| Compound | Symmetry | System | Theory | Electron band mass [m₀] |
|---|---|---|---|---|
| GaScYN3 | P3m1 | same cell size and shape as YScInN3 | DFT (r2SCAN) | 0.43 |
| Cu2CsBr3 | Cmcm | uniaxially strained by +1% along [010] | PBE+D3(BJ) | 0.33 |